Bi6Se2S4Te3 (space group Cm) was studied in r2SCAN+D3(BJ), where its hole effective mass (harmonic mean over directions) equals 0.500 m0 and its mixing energy relative to Bi2Se2Te and Bi2S2Te in the R3m structure equals 3.901 meV per atom. MgPbAsO4Cl (space group C2/c) was studied in r2SCAN (remark: doubtful), where its hole effective mass (harmonic mean over directions) equals 2.497 m0. AgCs5Br4 (space group I4/mmm) was studied in PBEsol, where its hole effective mass (harmonic mean over directions) equals 0.591 m0, its arithmetic mean of the Voigt and Reuss shear moduli equals 5.11 GPa, its modulus of elasticity (Hill average) equals 13.29 GPa, its C11 equals 17.74 GPa and its C12 equals 12.55 GPa. Sn2Ge2RuP4 (space group P1) was studied in r2SCAN, where its hole effective mass (harmonic mean over directions) equals 1.204 m0 and its mixing energy relative to Ge4RuP4 and Sn4RuP4 in the P1 structure equals 38.98 meV per atom. ordered Mg1.5Zn0.5GaPN4 (space group P1) was studied in r2SCAN+D3(BJ)-ATM, where its hole effective mass (harmonic mean over directions) equals 1.332 m0, its ω_max(Γ) of the simulation cell equals 943.7 cm^-1 and its mixing energy relative to Mg2GaPN4 and Zn2GaPN4 in the Pmn21 structure equals -1.923 meV per atom. Within HLE17, ordered ZnS0.25Te0.25Se0.5 (space group Pm) is found to have a hole effective mass (harmonic mean over directions) of 0.406 m0. Within r2SCAN, Cs3RbBr4F4 (space group Amm2) (remark: doubtful) is found to have a hole effective mass (harmonic mean over directions) of 2.731 m0. Within N12, Sn3Sr2O8 (space group C2/m) (remark: doubtful) is found to have a hole effective mass (harmonic mean over directions) of 5.666 m0.